- Σ13(510) Cu grain boundary with C at interstitial site 2: LDA (SIESTA, unrelaxed, basis: double-ζ polarised) specific resistance 0.4418 fΩ m²
- a (21-30) grain boundary in Ru: r2SCAN (our DFT code, on a learned potential's structure) specific resistance 0.5865 fΩ m²
- Σ11(113) grain boundary in Cu with H in hole 1 and its roomy atom taken out and Si for its tight atom, in a 2-fold cell: r2SCAN (CP2K, on a learned potential's structure) specific resistance 0.4542 fΩ m²
- Σ9(221) grain boundary in Cu with O at interstitial site 1 and S at the tight substitutional site in a 2-fold supercell: LDA (SIESTA, on a learned potential's structure, single-ζ) specific resistance 0.8297 fΩ m²
- Σ = 11 (113) grain boundary in copper modeled in a 3-fold cell with an interstitial oxygen impurity at site 1: r2SCAN (CP2K, on a learned potential's structure) specific resistance 0.376 fΩ m²
- Mo Σ13(510) grain boundary: LDA (SIESTA, on a learned potential's structure, single-ζ) specific resistance 0.5144 fΩ m²
- (10-13) Ru GB with S solute occupying the substitutional site with less free volume: LDA (CP2K, unrelaxed, basis: double-ζ polarised) specific resistance 0.5277 fΩ m²
- Mo Σ3(112) with substitutional S at the compressed GB site: r2SCAN (our DFT code, on a learned potential's structure) specific resistance 1.434 fΩ m²
- W Σ13(510) GB with interstitial B (site 1) and substitutional Si (expanded site): r2SCAN (our DFT code, on a learned potential's structure) specific resistance 1.275 fΩ m²
- Σ9(221) boundary in copper with sulfur replacing the host atom at the tightly packed site: r2SCAN (our DFT code, on a learned potential's structure) specific resistance 0.6864 fΩ m²
- Ir Σ13(510) grain boundary: LDA (CP2K, on a learned potential's structure) specific resistance 0.5652 fΩ m²
- a Σ3(112) grain boundary in W with S for its roomy atom: LDA (CP2K, on a learned potential's structure) specific resistance 2.128 fΩ m²
- Σ5(310) grain boundary in Co with B in hole 1 and H in hole 2 and H in hole 3 and Si for its tight atom: LDA (SIESTA, relaxed, single-ζ) specific resistance 0.8982 fΩ m²
- (11-23) grain boundary in Ru with F at interstitial sites 1 and 2: LDA (SIESTA, on a learned potential's structure, single-ζ) specific resistance 0.8914 fΩ m²
- Σ11(113) GB in Ir with substitutional Si at the compressed site: LDA (CP2K, on a learned potential's structure) specific resistance 1.165 fΩ m²
- Σ3(112) GB of Mo with C_i at site 3 and S_Mo at the tight site (2× cell): r2SCAN (our DFT code, on a learned potential's structure, transmission mesh ang: 180) specific resistance 1.108 fΩ m²